DFT results

Compound & Symmetry & Theory & Remark & Bulk modulus [GPa] & measured \\
\hline
HfZrB4 & Immm & PET-MAD-S 1.6 (machine-learned potential) & - & 192 & - \\
MnCoBi$_4$ & #10 & SevenNet-l3i5 (machine-learned potential) & doubtful: it relaxed to a cell whose proportions differ from the given one's by over 8% & 67 & - \\
Ge5SiN8 & F-43m & GGA-PBEsol & - & 257 & - \\
As & Pm-3m & GGA-PBEsol & - & 89 & As (R-3m): bulk modulus = 63.1 GPa (298 K) \\